Task: estimate the HSE06 result for a neutral H interstitial in Rb<sub>2</sub>Na<sub>2</sub>ThO<sub>4</sub> (space group C2/m) (27-atom host supercell, chemical potentials taken from the elemental phases) (remark: doubtful: it includes the strain energy of another functional's geometry).
Answer: formation energy E<sub>f</sub> 0.9 eV

Task: estimate the r2SCAN result for a neutral Zn vacancy in rock-salt ZnO (space group Fm-3m) (32-atom cell, Zn-rich).
Answer: formation energy E<sub>f</sub> 4.4 eV